Relaxed structures from a DFT study of Pd on Cd's site in CdTe (F-43m)

They can include metastable forms and reference structures, such as a clean host or a free molecule. Learned potentials proposed many of the starting structures, and made any amorphous part.

The perfect supercell (152 Cd and 152 Te atoms), relaxed in HSE06:
304
Lattice="-16.3937 -6.5575 16.3934 3.2787 -22.9511 6.5574 16.3937 16.3937 6.5574" pbc="T T T"
Cd 0 0 0
Te 1.639 1.639 1.639
Cd 3.279 -6.557 3.279
Cd 0 -3.279 3.279
Cd 3.279 0 3.279
Cd 6.557 3.279 3.279
Te 1.639 -14.754 4.918
Te 1.639 -8.197 4.918
Te -1.639 -4.918 4.918
Te 4.918 -4.918 4.918
Te 1.639 -1.639 4.918
Te 4.918 1.639 4.918
Te 8.197 4.918 4.918
Cd 3.279 -16.394 6.557
Cd 0 -13.115 6.557
Cd 6.557 -13.115 6.557
Cd 3.279 -9.836 6.557
Cd 0 -6.557 6.557
Cd 6.557 -6.557 6.557
Cd -3.279 -3.279 6.557
Cd 3.279 -3.279 6.557
Cd 9.836 -3.279 6.557
Cd 0 0 6.557
Cd 6.557 0 6.557
Cd 3.279 3.279 6.557
Cd 9.836 3.279 6.557
Cd 6.557 6.557 6.557
Cd 13.115 6.557 6.557
Cd 9.836 9.836 6.557
Cd 13.115 13.115 6.557
Te 1.639 -18.033 8.197
Te -1.639 -14.754 8.197
Te 4.918 -14.754 8.197
Te 1.639 -11.476 8.197
Te 8.197 -11.476 8.197
Te -1.639 -8.197 8.197
Te 4.918 -8.197 8.197
Te -4.918 -4.918 8.197
Te 1.639 -4.918 8.197
Te 8.197 -4.918 8.197
Te -1.639 -1.639 8.197
Te 4.918 -1.639 8.197
Te 11.476 -1.639 8.197
Te 1.639 1.639 8.197
Te 8.197 1.639 8.197
Te 4.918 4.918 8.197
Te 11.476 4.918 8.197
Te 8.197 8.197 8.197
Te 14.754 8.197 8.197
Te 11.476 11.476 8.197
Te 14.754 14.754 8.197
Cd 0 -22.951 9.836
Cd 3.279 -19.672 9.836
Cd 0 -16.394 9.836
Cd 6.557 -16.394 9.836
Cd -3.279 -13.115 9.836
Cd 3.279 -13.115 9.836
Cd 9.836 -13.115 9.836
Cd -6.557 -9.836 9.836
Cd 0 -9.836 9.836
Cd 6.557 -9.836 9.836
Cd 13.115 -9.836 9.836
Cd -3.279 -6.557 9.836
Cd 3.279 -6.557 9.836
Cd 9.836 -6.557 9.836
Cd -6.557 -3.279 9.836
Cd 0 -3.279 9.836
Cd 6.557 -3.279 9.836
Cd 13.115 -3.279 9.836
Cd -3.279 0 9.836
Cd 3.279 0 9.836
Cd 9.836 0 9.836
Cd 16.394 0 9.836
Cd 0 3.279 9.836
Cd 6.557 3.279 9.836
Cd 13.115 3.279 9.836
Cd 3.279 6.557 9.836
Cd 9.836 6.557 9.836
Cd 16.394 6.557 9.836
Cd 13.115 9.836 9.836
Te -1.639 -24.591 11.475
Te 1.639 -21.312 11.475
Te -1.639 -18.033 11.475
Te 4.918 -18.033 11.475
Te -4.918 -14.754 11.475
Te 1.639 -14.754 11.475
Te 8.197 -14.754 11.475
Te -1.639 -11.476 11.475
Te 4.918 -11.476 11.475
Te 11.476 -11.476 11.475
Te -4.918 -8.197 11.475
Te 1.639 -8.197 11.475
Te 8.197 -8.197 11.475
Te 14.754 -8.197 11.475
Te -8.197 -4.918 11.475
Te -1.639 -4.918 11.475
Te 4.918 -4.918 11.475
Te 11.476 -4.918 11.475
Te -4.918 -1.639 11.475
Te 1.639 -1.639 11.475
Te 8.197 -1.639 11.475
Te 14.754 -1.639 11.475
Te -1.639 1.639 11.475
Te 4.918 1.639 11.475
Te 11.476 1.639 11.475
Te 1.639 4.918 11.475
Te 8.197 4.918 11.475
Te 14.754 4.918 11.475
Te 4.918 8.197 11.475
Te 11.476 8.197 11.475
Te 8.197 11.476 11.475
Cd -3.279 -22.951 13.115
Cd 0 -19.672 13.115
Cd -3.279 -16.394 13.115
Cd 3.279 -16.394 13.115
Cd -6.557 -13.115 13.115
Cd 0 -13.115 13.115
Cd 6.557 -13.115 13.115
Cd -9.836 -9.836 13.115
Cd -3.279 -9.836 13.115
Cd 3.279 -9.836 13.115
Cd 9.836 -9.836 13.115
Cd -6.557 -6.557 13.115
Cd 0 -6.557 13.115
Cd 6.557 -6.557 13.115
Cd 13.115 -6.557 13.115
Cd -9.836 -3.279 13.115
Cd -3.279 -3.279 13.115
Cd 3.279 -3.279 13.115
Cd 9.836 -3.279 13.115
Cd 16.394 -3.279 13.115
Cd -6.557 0 13.115
Cd 0 0 13.115
Cd 6.557 0 13.115
Cd 13.115 0 13.115
Cd 3.279 3.279 13.115
Cd 9.836 3.279 13.115
Cd 6.557 6.557 13.115
Cd 13.115 6.557 13.115
Cd 9.836 9.836 13.115
Te -4.918 -24.591 14.754
Te -1.639 -21.312 14.754
Te -4.918 -18.033 14.754
Te 1.639 -18.033 14.754
Te -8.197 -14.754 14.754
Te -1.639 -14.754 14.754
Te 4.918 -14.754 14.754
Te -11.476 -11.476 14.754
Te -4.918 -11.476 14.754
Te 1.639 -11.476 14.754
Te 8.197 -11.476 14.754
Te -8.197 -8.197 14.754
Te -1.639 -8.197 14.754
Te 4.918 -8.197 14.754
Te 11.476 -8.197 14.754
Te -11.476 -4.918 14.754
Te -4.918 -4.918 14.754
Te 1.639 -4.918 14.754
Te 8.197 -4.918 14.754
Te 14.754 -4.918 14.754
Te -8.197 -1.639 14.754
Te -1.639 -1.639 14.754
Te 4.918 -1.639 14.754
Te 11.476 -1.639 14.754
Te -4.918 1.639 14.754
Te 1.639 1.639 14.754
Te 8.197 1.639 14.754
Te -1.639 4.918 14.754
Te 4.918 4.918 14.754
Te 11.476 4.918 14.754
Te 8.197 8.197 14.754
Cd -6.557 -22.951 16.393
Cd -9.836 -19.672 16.393
Cd -3.279 -19.672 16.393
Cd -6.557 -16.394 16.393
Cd 0 -16.394 16.393
Cd -9.836 -13.115 16.393
Cd -3.279 -13.115 16.393
Cd 3.279 -13.115 16.393
Cd 9.836 -13.115 16.393
Cd -13.115 -9.836 16.393
Cd -6.557 -9.836 16.393
Cd 0 -9.836 16.393
Cd 6.557 -9.836 16.393
Cd 13.115 -9.836 16.393
Cd -9.836 -6.557 16.393
Cd -3.279 -6.557 16.393
Cd 3.279 -6.557 16.393
Cd 9.836 -6.557 16.393
Cd -6.557 -3.279 16.393
Cd 0 -3.279 16.393
Cd 6.557 -3.279 16.393
Cd 13.115 -3.279 16.393
Cd -3.279 0 16.393
Cd 3.279 0 16.393
Cd 9.836 0 16.393
Cd 0 3.279 16.393
Cd 6.557 3.279 16.393
Cd 3.279 6.557 16.393
Cd 6.557 9.836 16.393
Te -8.197 -24.591 18.033
Te -4.918 -21.312 18.033
Te -8.197 -18.033 18.033
Te -1.639 -18.033 18.033
Te -11.476 -14.754 18.033
Te -4.918 -14.754 18.033
Te 1.639 -14.754 18.033
Te -14.754 -11.476 18.033
Te -8.197 -11.476 18.033
Te -1.639 -11.476 18.033
Te 4.918 -11.476 18.033
Te -11.476 -8.197 18.033
Te -4.918 -8.197 18.033
Te 1.639 -8.197 18.033
Te 8.197 -8.197 18.033
Te -8.197 -4.918 18.033
Te -1.639 -4.918 18.033
Te 4.918 -4.918 18.033
Te 11.476 -4.918 18.033
Te -4.918 -1.639 18.033
Te 1.639 -1.639 18.033
Te 8.197 -1.639 18.033
Te -1.639 1.639 18.033
Te 4.918 1.639 18.033
Te 1.639 4.918 18.033
Te 8.197 4.918 18.033
Te 4.918 8.197 18.033
Cd -9.836 -22.951 19.672
Cd -13.115 -19.672 19.672
Cd -6.557 -19.672 19.672
Cd 0 -19.672 19.672
Cd -9.836 -16.394 19.672
Cd -3.279 -16.394 19.672
Cd 3.279 -16.394 19.672
Cd -6.557 -13.115 19.672
Cd 0 -13.115 19.672
Cd 6.557 -13.115 19.672
Cd -9.836 -9.836 19.672
Cd -3.279 -9.836 19.672
Cd 3.279 -9.836 19.672
Cd 9.836 -9.836 19.672
Cd -6.557 -6.557 19.672
Cd 0 -6.557 19.672
Cd 6.557 -6.557 19.672
Cd -3.279 -3.279 19.672
Cd 3.279 -3.279 19.672
Cd 9.836 -3.279 19.672
Cd -6.557 0 19.672
Cd 0 0 19.672
Cd 6.557 0 19.672
Cd -3.279 3.279 19.672
Cd 3.279 3.279 19.672
Cd 0 6.557 19.672
Cd 3.279 9.836 19.672
Te -11.476 -24.591 21.311
Te -8.197 -21.312 21.311
Te -11.476 -18.033 21.311
Te -4.918 -18.033 21.311
Te -8.197 -14.754 21.311
Te -1.639 -14.754 21.311
Te 4.918 -14.754 21.311
Te -4.918 -11.476 21.311
Te 1.639 -11.476 21.311
Te 8.197 -11.476 21.311
Te -8.197 -8.197 21.311
Te -1.639 -8.197 21.311
Te 4.918 -8.197 21.311
Te -4.918 -4.918 21.311
Te 1.639 -4.918 21.311
Te 8.197 -4.918 21.311
Te -1.639 -1.639 21.311
Te 4.918 -1.639 21.311
Te -4.918 1.639 21.311
Te 1.639 1.639 21.311
Te -1.639 4.918 21.311
Te 1.639 8.197 21.311
Cd -9.836 -26.23 22.951
Cd -6.557 -22.951 22.951
Cd -3.279 -19.672 22.951
Cd -6.557 -16.394 22.951
Cd 0 -16.394 22.951
Cd -3.279 -13.115 22.951
Cd 3.279 -13.115 22.951
Cd 0 -9.836 22.951
Cd 6.557 -9.836 22.951
Cd -3.279 -6.557 22.951
Cd 3.279 -6.557 22.951
Cd 0 -3.279 22.951
Cd 3.279 0 22.951
Cd 0 3.279 22.951
Te -8.197 -24.591 24.59
Te -4.918 -21.312 24.59
Te -1.639 -18.033 24.59
Te -4.918 -14.754 24.59
Te 1.639 -14.754 24.59
Te -1.639 -11.476 24.59
Te 4.918 -11.476 24.59
Te 1.639 -8.197 24.59
Te -1.639 -4.918 24.59
Te 4.918 -4.918 24.59
Te 1.639 -1.639 24.59
Cd 0 -13.115 26.229
Cd 3.279 -9.836 26.229
Te 1.639 -11.476 27.869

A periodic cell (107 Cd, 1 Pd and 108 Te atoms, charge -1, net moment 1 μB), relaxed in HSE06:
216
Lattice="0 0 19.6721 0 19.6724 0 -19.6724 0 0" pbc="T T T"
Cd -9.84 3.271 0.001
Cd -13.132 6.54 0.009
Cd -0.005 6.532 0.004
Cd -6.562 6.559 0
Cd -16.398 9.833 0.001
Cd -9.832 9.842 0.005
Cd -3.276 9.834 -0.001
Cd -13.114 13.114 0
Cd -6.528 13.147 0.005
Cd -9.838 16.402 0
Cd -3.18 16.483 0.004
Cd -13.149 19.668 0.005
Cd -16.483 3.203 0.074
Te -1.463 18.167 1.498
Te -11.486 1.635 1.637
Te -4.901 1.648 1.63
Te -14.777 4.897 1.635
Te -8.197 4.913 1.641
Te -1.646 4.905 1.643
Te -18.036 8.19 1.639
Te -11.476 8.192 1.636
Te -4.92 8.198 1.641
Te -14.752 11.471 1.641
Te -8.183 11.493 1.632
Te -1.637 11.477 1.637
Te -18.022 14.75 1.638
Te -11.477 14.758 1.641
Te -4.868 14.803 1.611
Te -14.781 18.03 1.643
Te -8.191 18.038 1.634
Te -18.134 1.561 1.653
Cd -19.67 16.462 3.209
Cd -3.176 19.667 3.184
Cd -16.422 0.046 3.262
Cd -9.838 0 3.271
Cd -19.634 3.275 3.272
Cd -13.124 3.281 3.278
Cd -6.544 3.266 3.269
Cd -3.272 6.548 3.268
Cd -16.39 6.553 3.279
Cd -9.834 6.556 3.276
Cd -13.11 9.836 3.278
Cd -6.552 9.847 3.274
Cd -0.001 9.834 3.274
Cd -16.397 13.116 3.276
Cd -9.828 13.127 3.274
Cd -3.268 13.142 3.265
Cd -13.132 16.406 3.267
Cd -6.526 16.409 3.264
Te -14.747 1.641 4.928
Te -8.195 1.637 4.914
Te -1.634 1.65 4.917
Te -18.028 4.935 4.936
Te -11.474 4.919 4.918
Te -4.919 4.918 4.918
Te -14.75 8.199 4.92
Te -8.193 8.203 4.913
Te -1.643 8.198 4.918
Te -18.034 11.473 4.92
Te -11.467 11.481 4.914
Te -4.909 11.492 4.906
Te -14.753 14.753 4.919
Te -8.179 14.769 4.904
Te -1.616 14.791 4.881
Te -18.022 18.035 4.92
Te -11.477 18.032 4.914
Te -4.866 18.063 4.867
Cd -19.67 0.003 6.541
Cd -3.278 9.846 6.548
Cd -6.552 13.124 6.548
Cd -0.004 13.139 6.534
Cd -9.828 16.399 6.546
Cd -3.268 16.408 6.53
Cd -6.527 19.667 6.524
Cd -13.114 0 6.558
Cd -16.392 3.28 6.557
Cd -9.835 3.275 6.555
Cd -3.278 3.271 6.552
Cd -13.115 6.555 6.559
Cd -6.556 6.558 6.552
Cd -0.003 6.563 6.564
Cd -16.395 9.835 6.559
Cd -9.834 9.839 6.555
Cd -13.112 13.119 6.554
Cd -16.398 16.397 6.555
Te -18.033 1.64 8.198
Te -11.474 1.64 8.201
Te -4.92 1.637 8.198
Te -14.752 4.919 8.205
Te -8.198 4.92 8.195
Te -1.642 4.917 8.199
Te -18.031 8.198 8.205
Te -11.473 8.199 8.197
Te -4.917 8.204 8.191
Te -14.75 11.476 8.197
Te -8.192 11.482 8.19
Te -1.636 11.489 8.184
Te -18.034 14.753 8.199
Te -11.468 14.759 8.191
Te -4.909 14.767 8.18
Te -14.753 18.032 8.201
Te -8.183 18.041 8.18
Te -1.637 18.036 8.194
Cd -16.399 -0.001 9.84
Cd -3.275 0.001 9.838
Cd -13.121 3.272 9.845
Cd -6.562 3.276 9.835
Cd -0.003 3.275 9.84
Cd -16.399 6.549 9.846
Cd -9.84 6.555 9.838
Cd -3.281 6.56 9.833
Cd -13.117 9.834 9.839
Cd -6.557 9.84 9.833
Cd -0.006 9.843 9.83
Cd -16.395 13.115 9.837
Cd -9.834 13.118 9.833
Cd -3.278 13.125 9.826
Cd -13.111 16.396 9.836
Cd -6.552 16.399 9.825
Cd -0.001 16.399 9.838
Cd -9.832 19.667 9.83
Te -14.763 1.637 11.487
Te -8.206 1.64 11.476
Te -1.64 1.637 11.482
Te -18.034 4.909 11.487
Te -11.48 4.917 11.48
Te -4.924 4.921 11.471
Te -14.754 8.192 11.48
Te -8.199 8.199 11.473
Te -1.639 8.198 11.474
Te -18.031 11.468 11.474
Te -11.474 11.476 11.473
Te -4.917 11.482 11.468
Te -14.75 14.754 11.474
Te -8.194 14.759 11.469
Te -1.643 14.755 11.475
Te -18.036 18.034 11.482
Te -11.478 18.038 11.481
Te -4.92 18.032 11.475
Cd -6.561 0 13.114
Cd -16.418 3.253 13.147
Cd -9.85 3.271 13.125
Cd -3.283 3.283 13.118
Cd -13.126 6.546 13.126
Cd -0.007 6.55 13.122
Cd -6.563 6.556 13.116
Cd -16.399 9.827 13.122
Cd -9.84 9.834 13.117
Cd -3.281 9.838 13.111
Cd -13.116 13.114 13.117
Cd -6.556 13.12 13.113
Cd -0.004 13.109 13.109
Cd -16.391 16.394 13.12
Cd -9.834 16.396 13.116
Cd -3.272 16.404 13.125
Cd -13.134 19.663 13.134
Cd -0.005 19.668 13.141
Te -4.93 1.643 14.743
Te -18.029 14.737 14.738
Te -18.051 1.627 14.792
Te -11.491 1.637 14.767
Te -14.765 4.908 14.765
Te -8.207 4.918 14.754
Te -1.642 4.912 14.761
Te -18.034 8.186 14.763
Te -11.48 8.192 14.755
Te -4.924 8.201 14.75
Te -14.752 11.468 14.753
Te -8.199 11.478 14.752
Te -1.643 11.472 14.754
Te -11.474 14.755 14.753
Te -4.92 14.754 14.754
Te -14.78 18.039 14.778
Te -8.197 18.032 14.759
Te -1.646 18.03 14.769
Cd -9.84 -0.001 16.401
Cd -3.251 0.057 16.413
Cd -13.156 3.25 16.422
Cd -6.556 3.281 16.391
Cd -16.417 6.527 16.418
Cd -9.85 6.547 16.401
Cd -3.283 6.555 16.389
Cd -13.121 9.828 16.4
Cd -6.563 9.836 16.396
Cd -0.003 9.832 16.397
Cd -16.392 13.116 16.392
Cd -9.836 13.118 16.397
Cd -3.279 13.118 16.399
Cd -19.637 16.398 16.398
Cd -13.125 16.395 16.392
Cd -6.545 16.403 16.405
Cd -0.076 3.222 16.451
Cd -16.487 19.599 16.475
Te -8.194 1.638 18.034
Te -18.05 4.883 18.045
Te -11.491 4.905 18.035
Te -4.93 4.93 18.029
Te -14.762 8.185 18.035
Te -8.206 8.196 18.032
Te -1.64 8.19 18.035
Te -18.033 11.474 18.032
Te -11.475 11.471 18.032
Te -4.921 11.474 18.035
Te -14.747 14.744 18.031
Te -8.195 14.758 18.035
Te -1.636 14.752 18.021
Te -11.486 18.035 18.037
Te -4.902 18.042 18.024
Te -14.806 1.622 18.051
Te -1.622 1.568 18.106
Te -18.137 18.016 18.116
Pd -19.607 0.042 19.627
Cd -3.252 3.261 19.615
Cd -16.421 16.408 19.63
Cd -6.533 0.003 19.669
Cd -19.67 13.129 19.669
